Simulation summary

harmonic transition-state theory on optB88-vdW//rev-vdW-DF2 run on reaction Rh(EtCp)(cod)* → Rh(EtCp)* + cod* on Rh(111) precovered with 5.7 CO per nm², 1.57 nm² cell, cod: 1,5-cyclooctadiene (remark: the same calculation in rev-vdW-DF2 missed its lab check on clean surfaces' barriers; the barrier may be too high, as the path starts above the reactants' lowest state; DFT didn't follow the whole path; may be too fast, as any rise to the separated fragments isn't counted) finished: log10 k_fwd (s⁻¹) at 200 °C = -5.6, log10 k_fwd (s⁻¹) at 300 °C = -2.4, log10 k_fwd (s⁻¹) at 400 °C = -0.1
r2SCAN molecular dynamics run on Si(100)-(2×1), with one H on each dimer atom, then modified (added HF: 3.4 per nm²), recoil ejection of H from the surface, kick along the outward normal to the H atom, which has 1 H-Si bond to the surface and lies 1.92 Å below the highest atom, 1.18 nm² cell at 0 K, one trajectory after a recoil of 3.707 eV finished: outward normal displacement of H at t = 2.14 fs = 0.53 Å, outward normal displacement of H at t = 4.95 fs = 1.05 Å, outward normal displacement of H at t = 9.2 fs = 1.56 Å, outward normal displacement of H at t = 15.29 fs = 2.05 Å, outward normal displacement of H at t = 23.26 fs = 2.53 Å
DFT-r2SCAN run on non-crystalline InGaZnO4 formed by cooling at 3 kelvin per picosecond, In atom (bonded to 5 O; 3.66 Å from the defect) at interstitial H (charge +1; as a hydroxyl; nearest metals Ga at 2.5 Å, In at 2.7 Å, Ga at 2.9 Å, In at 3.1 Å and Zn at 3.1 Å) (remark: not checked against measurements; a learned potential made the glass; without the cell's charged background, about 0.2 eV higher per unit of positive charge; with the core hole its sign may differ) finished: initial-state contribution to the In 1s binding energy shift from the average over In atoms in the defect-free film = 0.71 eV, defect-induced initial-state shift in the In 1s binding energy of the same atom = 0.13 eV
HSE06 ΔSCF run on SiO2 on Si(110), Si atom (bonded to 2 O at 1.61 to 1.63 Å and 2 Si at 2.31 to 2.34 Å; bonded to the added O; 0.6 Å into the Si from the interface) at interstitial O (charge 0; 2.0 Å into the Si from the interface) in a stack (remark: atoms' shifts narrowly missed their lab check; one small model of the interface; the frozen core made Si's shifts 12% too large in test molecules) finished: ΔEB(Si 2p) referenced to the mean EB inside the Si without the defect = 1.42 eV
DFT-r2SCAN run on C at the Σ13 (431)[-111] symmetric tilt grain boundary in bcc W, interstitial, 3.91 solute atoms per nm² (remark: the solute changed the boundary's structure) finished: d_min(C-W) = 2.19 Å, nearest-neighbour C–C spacing (minimum) = 2.74 Å, Bader charge qB of the C impurity = -1.47 e, Δδn (normal expansion, relative to clean GB) = 0.03 Å
r2SCAN ΔSCF on r2SCAN+rVV10 geometries run on clean monoclinic HfO2(-111) surface, Cl atom (bonded to Si, and to Hf of the surface; Cl-Si 2.37 Å, Cl-surface Hf 2.70 Å; one of 2 alike) of intact adsorbed Si2Cl6, surface coverage 0.76 nm⁻² (remark: its lab check passed, but had no case like this; at best metastable, as a reacted form is lower) finished: Cl 2p3/2 binding energy (referenced to the vacuum level of the adsorbate-free surface, calibrated to one measured line) = 203.68 eV
HSE06+D3(BJ)//r2SCAN+rVV10 run on single Bi adatom on one-layer MoSe2, adsorption only, no surface reaction (remark: the same calculation in r2SCAN+rVV10 missed its lab check) finished: atomic binding energy to the surface, referenced to the atom in vacuum (positive if bound) = 0.59 eV
RPBE on r2SCAN geometries run on RuAl (ruthenium aluminide) [Pm-3m], vacancy-mediated migration of vanadium, Al-site substitutional–vacancy pair, vacancy also on the Al site (remark: not checked against measurements; a lower, disordered structure isn't counted; the vacancy wasn't relaxed in its final electronic state; in the lowest pair an atom of Ru has filled the Al vacancy and left its own site empty) finished: vacancy–solute binding energy, positive for attraction = -0.04 eV
r2SCAN on HSE06 geometries run on sapphire (alumina), Nb-for-Al substitution, charge 0, spin 1, about C3 symmetry, nucleus: Al with 6 O at 1.84 to 1.97 Å, 2.86 Å from the atom with the most spin, mean of 3 alike (remark: the isotropic part lacks core polarization) finished: isotropic ²⁷Al HFCC = 1.55 MHz, b(²⁷Al) = (A∥ − A_iso)/2 = 0.67 MHz
DFT (LDA) run on a (111) superlattice of rock-salt MgO and ZnO, 2 and 1 cation planes in turn, stress-free (remark: not checked against measurements) finished: E − [0.667 E(rs-MgO) + 0.333 E(wz-ZnO)] = 68.3 meV per formula unit
RPBE//rev-vdW-DF2 run on the reaction Ti(N(CH3)2)2Cl* → Ti(N(CH3)2)2* + Cl* on Si/Ti-terminated C54-TiSi2(131) (axes a < b < c) (remark: the barrier may be too low, as DFT didn't follow the whole path) finished: Ea from the adsorbed reactant = 0.75 eV
r2SCAN+rVV10 run on (101) surface of α-cristobalite SiO2 with 4.9 Q³ silanols/nm², band of the bend of OH bonded to Si (mixed with the Si-O stretch of OH bonded to Si; motion of the slab's own bonds; 2 modes per cell) at the reacting site after the step O-Mo(NMe2)3* → O-MoH(NMe2)2* + MeN=CH2 (earlier: Mo(NMe2)4 binds at O-H and loses NMe2 as HNMe2), 1.6 nm² supercell (remark: such values missed their lab check in r2SCAN+rVV10; the product may have lower forms) finished: minimum harmonic wavenumber among the band's modes = 999 cm-1, ν̃_harm of the band's highest-wavenumber component = 1010 cm-1
r2SCAN+rVV10 run on bare (111)-oriented copper surface, B atom (in B2H5; bonded to 4 H and B) of the adsorbed product of the step B2H6 → H* + B2H5* (B2H6 dissociates at its B-H bond), surface coverage 1.14 nm⁻² (remark: the product may have lower forms) finished: minimum B–H bond length = 1.19 Å, maximum B–H bond length = 1.33 Å, boron–boron bond length = 1.77 Å, height h above the top non-H atom of the adsorbate-free slab = 3.2 Å
r2SCAN+rVV10 run on GaN(0001):Cl (3 Cl per 4 top Ga), ligand transfer Cl* + Zn(C2H5)2 → C2H5* + ZnCl(C2H5), which hands C2H5 to a top Ga atom (originally bonded to 3 N and 2 Cl), surface unit cell of 1.05 nm² (remark: other bonds change too; the polar slab has an unscreened field) finished: length of the newly formed C-Ga bond in the product = 1.97 Å
optB88-vdW//rev-vdW-DF2 run on reaction SiH3Cl* → SiH3* + Cl* on Ni-terminated δ-Ni2Si(100) (axes b < a < c) precovered with 5.7 CO per nm², 1.05 nm² surface supercell (remark: the same calculation in rev-vdW-DF2 missed its lab check on clean surfaces' barriers; the layer rearranges into a higher form than its reference, and a lower one may exist; the barrier may be too high, as the path starts above the reactants' lowest state; no saddle was found on the path) finished: maximum energy along the proposed path relative to the separately adsorbed products = 0.84 eV
rev-vdW-DF2 run on bare (111)-oriented palladium surface, ordered monolayer of the phosphonic acid C18H39O3P (R-PO(OH)2 → RPO3H* + ½ H2, R = octadecyl), 4.36 molecules/nm², 2 per cell (remark: not checked against measurements; r2SCAN+rVV10's magnetism here may be an artefact; without spin, though the layer may be magnetic) finished: ΔE_rxn per molecule (vs uncoated surface + gas, negative if favourable) = -2.40 eV, reaction energy per unit area relative to the uncoated surface and gas-phase molecules (negative = favorable) = -10.4 eV/nm²
PBEsol ΔSCF on HSE06 geometries run on N-incorporated SiO2 on 4H-SiC(11-20), Si atom (bonded to 1 N at 1.75 Å and 3 C at 1.85 to 1.96 Å; 3.0 Å from the defect's centre; 2.2 Å into the 4H-SiC from the interface) at interstitial H (charge +1; 4.8 Å into the 4H-SiC from the interface) in a stack (remark: atoms' shifts narrowly missed their lab check; one small model of the interface; the frozen core made Si's shifts 12% too large in test molecules) finished: defect-induced shift in the Si 2p binding energy of the same atom = 1.01 eV, initial-state term of ΔEB(Si 2p) relative to the same atom in the defect-free model = 1.03 eV, final-state (screening) contribution to the Si 2p binding energy shift relative to the same atom in the defect-free structure = -0.02 eV
optB86b-vdW on r2SCAN geometries run on Mo (molybdenum) [Im-3m], vacancy-mediated migration of K, Mo-site substitutional–vacancy pair, vacancy also on the Mo site (remark: the same calculation in r2SCAN missed its lab check on differences between solutes) finished: activation energy for diffusion including vacancy formation, thermal equilibrium vacancies = 3.69 eV, activation energy for diffusion with a frozen-in vacancy concentration = 0.79 eV
r2SCAN+rVV10 on rescaled rev-vdW-DF2 geometries run on inward diffusion of C at the stepped Ru(10-15) surface, 1.0 C atoms/nm², from its most stable site up to 2.15 Å deep to that 2.15 to 4.3 Å deep (remark: not checked against measurements; not the effective barrier, as the route passes a lower minimum that would trap the atom) finished: transition-state energy relative to the initial state, excluding zero-point energy = 2.46 eV
DFT-r2SCAN run on bixbyite indium oxide [Ia-3], Zn-for-In substitution complexed with a N-for-O substitution, ground-state structure at each charge state q (remark: not checked against measurements) finished: (4+/3+) CTL above the VBM = 0.14 eV, pressure dependence of the (+4/+3) level above EV, d(ET − EV)/dP = -36 meV/GPa, shift per unit pressure of the (+4/+3) trap depth measured from the conduction band edge, EC − ET = 70 meV/GPa
DFT-r2SCAN run on CuAl2 (copper dialuminide) [I4/mcm], free-standing 1.1 nm thick (100) film, 11-layer slab, Al-terminated on both sides, outermost Al–Al interlayer spacing 1.09 Å before relaxation, ordered F adlayer on the top surface at 3.5 atoms/nm², transport along [001] at 300 K (remark: not checked against measurements; partly reconstructed from the ideal cut) finished: width-normalized ballistic conductance at ΔEF = -0.2 eV = 12.4 G₀/nm, width-normalized ballistic conductance at ΔEF = -0.1 eV = 12.4 G₀/nm, width-normalized ballistic conductance at ΔEF = +0.1 eV = 10.9 G₀/nm, width-normalized ballistic conductance at ΔEF = +0.2 eV = 10.5 G₀/nm
G0W0@ωB97X-D3(BJ)//ωB97X-D3(BJ) run on gaseous Si(SH)2, name: bis(sulfanyl)silicon (remark: not checked against measurements) finished: EB of occupied level 8 (numbered from the HOMO, degenerate levels grouped) = 22.5 eV, EB of occupied level 9 (numbered from the HOMO, degenerate levels grouped) = 23.5 eV
DFT-r2SCAN run on isolated Mg atom dissolved in a-SiOₓ of composition x = 1.75, charge state q = +1, electron chemical potential at midgap, average over the cells' most stable sites (remark: not checked against measurements; the glass is a bond-switching model) finished: solution energy with bulk magnesium as the reference state = 1.37 eV, solution energy referenced to the isolated Mg atom = -0.34 eV
r2SCAN+rVV10 on r2SCAN geometries run on amorphous Zr2Al2O7 with one added In atom, Fermi energy at midgap (remark: not checked against measurements; a learned potential made the glass) finished: thermodynamically stable charge state = 3 e
G0W0@ωB97X-D3(BJ)//ωB97X-D3(BJ) run on gaseous SeOCl, name: chlorooxoselenium (remark: not checked against measurements) finished: EB of occupied level 7 (numbered from the HOMO, degenerate levels grouped) = 13.5 eV, EB of occupied level 8 (numbered from the HOMO, degenerate levels grouped) = 14.4 eV, EB of occupied level 9 (numbered from the HOMO, degenerate levels grouped) = 14.8 eV, EB of occupied level 10 (numbered from the HOMO, degenerate levels grouped) = 15.2 eV, EB of occupied level 11 (numbered from the HOMO, degenerate levels grouped) = 15.5 eV, EB of occupied level 12 (numbered from the HOMO, degenerate levels grouped) = 20.9 eV
HISS run on C (carbon) [Fd-3m], Zr on a lattice site, spin magnetic moments of 0 and 1 μB in charge states 0 and -1, respectively (remark: such values missed their lab check) finished: Franck–Condon relaxation energy in charge state 0 after a vertical transition from charge state -1 = 0.13 eV, dimensionless Huang–Rhys coupling constant S for the defect relaxing in charge state 0 from its charge -1 geometry = 4.9, energy of the effective phonon mode at charge 0, 1D configuration coordinate for the 0/-1 transition = 27 meV, Franck–Condon relaxation energy in charge state -1 after a vertical transition from charge state 0 = 0.69 eV, dimensionless Huang–Rhys coupling constant S for the defect relaxing in charge state -1 from its charge 0 geometry = 30, energy of the effective phonon mode at charge -1, 1D configuration coordinate for the 0/-1 transition = 23 meV
DFT-HSE06 run on substitutional F on the O site in amorphous In-Ga-O (In:Ga = 1:2), site-averaged (n = 3), host O bonded to 1 In and 2 Ga before substitution (remark: a learned potential made the glass; not checked against measurements) finished: Fermi level, counted upwards from the conduction band minimum, at which the ion takes two electrons and parts into a neutral O vacancy and a distant ion (charge +1) = 0.56 eV
binary-encounter-Bethe (BEB) theory on G0W0 levels//ωB97X-D3(BJ) run on gaseous SiF2I2, name: difluorodiiodosilane (remark: not checked against measurements) finished: electron-impact TICS at 12 eV = 0.855 Å², electron-impact TICS at 15 eV = 3.05 Å², electron-impact TICS at 20 eV = 6.34 Å², electron-impact TICS at 30 eV = 10.9 Å², electron-impact TICS at 50 eV = 14.0 Å², electron-impact TICS at 70 eV = 14.5 Å²
r2SCAN+rVV10 run on GeS2 (amorphous), reaction Ge-S + H2S → Ge-SH + H-S of one molecule with one Ge-S bond, molecular precursor state at one 100° Ge–S–Ge bridge selected for a low transition state, bond to be broken 2.14 Å, 3 S on the attacked Ge, 2 Ge on the leaving S (remark: a learned potential made the glass) finished: partial charge of the attacked germanium from Bader analysis = 1.38 e, net atomic charge of the leaving S from Bader analysis = -0.72 e, Bader charge on the S atom of the molecule = 0.02 e, net atomic charge of the transferred H from Bader analysis = 0.12 e
PBEsol on r2SCAN geometries run on AuAl2 [Fm-3m], Nb on Al's site (remark: not checked against measurements) finished: Nb impurity formation energy, referenced to bulk Nb and bulk Al = 1.81 eV
r2SCAN on r2SCAN+rVV10 geometries run on clean monoclinic ZrO2(-111) surface, surface O atom (bonded to H and 2 Zr; donating an H bond to S; 0.1 Å above the adsorbate-free surface's top heavy atom) beside reacted BuSH (split into C4H9S (on Zr) and H (on O)), surface coverage 0.75 nm⁻² (remark: other products may be lower) finished: ground-state QTAIM charge of O = -1.33 e, Bader charge on O in the core-hole state, including the charge of the hole = -0.83 e
LAK on r2SCAN geometries run on amorphous In-Ga-Zn oxide (In:Ga:Zn = 3:1:1), O atom (bonded to 2 In and 1 Ga; 2.52 Å from the defect) at an O vacancy with one H 3.9 Å away (charge -1; as H on metal; the missing O was bonded to 2 In and 1 Zn; the metals nearest to the vacant site are Ga at 1.1 Å, Zn at 1.8 Å, Zn at 2.0 Å, In at 3.3 Å and Zn at 3.4 Å) (remark: such values missed their lab check; a learned potential made the glass; it may ionize in a larger cell; metals trap two of the electrons, and in HSE06 such forms are almost never as stable as charge +1) finished: ¹⁷O quadrupolar coupling constant C_Q = 4.94 MHz